DFT results

DFT (r2SCAN) gives FrSnBr$_{3}$ (Pm$\bar{3}$m) an a-axis lattice constant of 5.855 Å.

hybrid DFT (HSE06) gives ordered Mg$_{0.5}$Cd$_{0.5}$S (Pmc2$_{1}$) an a-axis lattice constant of 4.099 Å, a b of 7.079 Å and a lattice parameter c of 6.629 Å.

DFT (r2SCAN) gives In5GaP4As2 (P-4m2) an a-axis lattice constant of 4.163 Å and a lattice parameter c of 17.76 Å.

DFT (r2SCAN) predicts that the point defect Sr$_{\mathrm{Y}}$ (15-fold site) in Y$_{5}$As$_{3}$ (P6$_{3}$/mcm) (site fraction 1/20) has an a-axis lattice constant of 8.523 Å, a lattice parameter c of 6.170 Å, an average of the 15 shortest interatomic distances from the doping site of 3.531 Å and an atomic volume change ΔΩ/Ω$_{0}$ of 1.324 %.